DFT results

Formula; Symmetry; Case; Functional; Remark; Result
PH₃ on fluorinated m-HfO₂(001) (7.6 bridging F/nm²); -; intact molecule, surface coverage 0.95 nm^-2; RPBE-D3//r2SCAN+rVV10; "not checked against measurements; one of several forms of this termination; the surface is metastable, as it has a lower form"; E_slab+ads − E_slab − E_ads,free -0.70 eV
Cl-terminated Si₀.₅Ge₀.₅(100)-(2×1) (one Cl per dimer atom); -; "surface Si atom (bonded to Cl, 2 Si and Ge; 2.1 Å below the surface's top heavy atom)"; r2SCAN ΔSCF on r2SCAN+rVV10 geometries; one random arrangement of the alloy; "Si 2p3/2 binding energy (referenced to the vacuum level, calibrated to one measured line) 106.07 eV; XPS chemical shift of Si 2p3/2 from the substrate component 0.76 eV; ΔBE_initial(Si 2p3/2) vs. substrate peak 0.51 eV; final-state component of the Si 2p3/2 CLS (referenced to the substrate line) 0.25 eV"
L12 ZrIr₃; Pm-3m; -; r2SCAN; not checked against measurements; squared Drude plasma energy 39.3 eV²
C_Cl in freestanding 1L ZrNCl (β phase); -; -; HSE06; such sites, shapes and spins missed their lab check; "total spin magnetization for charge state +2 1 Bohr magnetons; minimum C–N distance for defect charge +2 1.24 Å; Q_B(C) at q = +2 0.38 e; total spin magnetization for charge state +1 0.0 Bohr magnetons; minimum C–N distance for defect charge +1 1.31 Å; Q_B(C) at q = +1 -0.02 e"
solid C11H23PSi (SMILES C[Si](C)(C)P1C2CCCC1CCC2); -; crystalline molecular solid, P21/c symmetry, primitive-cell Z = 4; r2SCAN-D4//rev-vdW-DF2; the same calculation in rev-vdW-DF2 missed its lab check on differences between like compounds; "static energy of sublimation ΔE_sub, phonons and molecular vibrations excluded 92.1 kJ mol⁻¹; latent heat of sublimation at 298 K, estimated by subtracting 2RT from the static energy 87.1 kJ mol⁻¹; dispersion component (D4) of the static energy of sublimation 63.8 kJ mol⁻¹"
amorphous SiO₂ surface with 4.1 OH groups per nm²; -; gain peak (mostly the wag of CH2 bonded to C and Si) in the infrared difference spectrum (after less before, reacting groups only, field normal to the surface, 20 cm-1 line width) of the step O-H* + Si(nPr)(OMe)3 → O-Si(nPr)(OMe)2* + MeOH, supercell cross-section 1.5 nm²; r2SCAN+rVV10; "such values missed their lab check in r2SCAN+rVV10; one small patch, and a learned potential made the glass; the product may have lower forms"; harmonic wavenumber 1231 cm⁻¹
β-Si₃N₄(0001) with 6.0 NH₂ and 6.0 NH per nm², after replacing 6.0 NH₂ per nm² by Cl; -; removal of one surface atom as SiCl4(g), 1.50 nm^2 surface supercell; RPBE//r2SCAN+rVV10; "not checked against measurements; an upper bound"; energy of removal at the most favourable site found, using surface ligands where any are needed 5.52 eV
Cl-covered Ge(001)-2×1; -; "reaction P(SiH3)3(g) + Cl* → P(SiH3)2* + SiH3Cl(g) (exchange with a surface group; the two bonds swap partners) at a surface Ge atom, periodic surface cell, 2.56 nm²"; transition-state theory on r2SCAN+rVV10; not checked against measurements; "log10 of the number of barrier crossings per second per free site from the gas at 1 Torr, 300 °C -4.7; log10 of the number of barrier crossings per second per free site from the gas at 1 Torr, 400 °C -4.2; log10 of the number of barrier crossings per second per free site from the gas at 1 Torr, 500 °C -3.8; log10 k (s⁻¹) for barrier crossing from the adsorbed state, 300 °C 5.2; log10 k (s⁻¹) for barrier crossing from the adsorbed state, 400 °C 6.0; log10 k (s⁻¹) for barrier crossing from the adsorbed state, 500 °C 6.6"
OH-terminated amorphous Al₂O₃ (7.2 OH nm⁻²); -; inhibitor layer of (dimethylamino)dimethyl(octyl)silane (bound by SiMe2(nOct)(NMe2) + H* → SiC10H23* + C2H7N), simulation cell cross-section 1.11 nm²; rev-vdW-DF2//r2SCAN+rVV10; "r2SCAN+rVV10 missed its lab check on layers' densities and losses; one patch of a glass that a learned potential made; the slab has a lower form"; "ΔE per molecule added, θ = 0 → 0.9 nm⁻² -1.49 eV; ΔE per molecule added, θ = 0.9 → 1.8 nm⁻² -1.06 eV; ΔE per molecule added, θ = 1.8 → 2.7 nm⁻² -1.16 eV; ΔE per molecule added, θ = 2.7 → 3.6 nm⁻² -0.57 eV"
monoclinic (P21/c) HfO2 with Lu on 12.5% of the cation sites and Nb on 12.5% of the cation sites; -; stress-free, one quasi-random Hf24Lu4Nb4O64 cell; r2SCAN; not checked against measurements; "pseudocubic short-axis length 5.119 Å; median of the three pseudocubic lattice parameters 5.191 Å; maximum pseudocubic lattice parameter 5.302 Å"
Mo(100) slab, initially bare, with Cl surface coverage of 5.1 atoms per square nanometre; -; 0.79 nm^2 surface supercell; r2SCAN+rVV10; "a rebuilt layer, which a real surface needn't reach; r2SCAN+rVV10's magnetism here may be an artefact"; "mean net atomic charge (Bader) before modification, surface Mo that gains 1 added Cl neighbours -0.10 e; average Bader charge on surface Mo atoms with 1 added Cl, after surface modification 0.25 e; initial mean bond distance to back-bonded Mo neighbors, intact bonds, for surface Mo that takes up 1 added Cl 2.692 Å; final mean length of surviving Mo–Mo back bonds at surface Mo coordinated by 1 added Cl 2.864 Å"
surface reaction CHC* + O* ⟶ C2* + OH* on the Ru(10-15) slab; -; -; optB88-vdW//rev-vdW-DF2; "the same calculation in rev-vdW-DF2 missed its lab check; a lower path, on which other bonds change too, may exist"; ΔE‡ from the separately adsorbed reactants 2.15 eV
the gas-phase dissociation Nb(SiH3)F4 → Nb(SiH3)F3 + F; -; -; B2GP-PLYP-D3(BJ)//ωB97X-D3(BJ); not checked against measurements; BDE at 0 K 5.26 eV
bare RuAl(110); -; "surface Al atom (bonded to 6 Ru and 3 Al, and to O of the adsorbate; level with the adsorbate-free surface's top heavy atom) beside reacted N2O (split into N2 (on Ru) and O (on Al and Ru)), coverage 1.00 per nm²"; PBEsol ΔSCF on r2SCAN+rVV10 geometries; "its lab check passed, but had no case like this; its calibration, in a metal, may not carry over; other products may be lower"; Al 2p3/2 core-level binding energy (CLBE, Fermi-level reference, aligned to one measured peak) 72.11 eV
amorphous SiCN:H dielectric whose H atomic fraction is 21% (represented by Si₄₆N₃₂C₂₆H₂₈); -; reaction Si-C + H2O → Si-OH + H-C of one molecule with one Si-C bond, at one 1.92 Å bond picked as typical, with the attacked Si bonded to 1 H, 1 N and 2 C, and the leaving C to 4 Si at angles of 97°, 111° and 119° to the bond; r2SCAN on r2SCAN+rVV10 geometries; "not checked against measurements; the glass is a bond-switching model; this glass's gap and easiest reactions may be those of defects"; encounter complex energy relative to the infinitely separated molecule and glass -0.31 eV
diamond cubic Si; Fd-3m; Pt on Si's site next to interstitial H, charge +1, Cs symmetry; r2SCAN; "the structure may be metastable in r2SCAN; may depend on the cell's size and k-points"; "H–Pt bond length at the defect 1.677 Å; total spin moment m_spin 0 Bohr magnetons"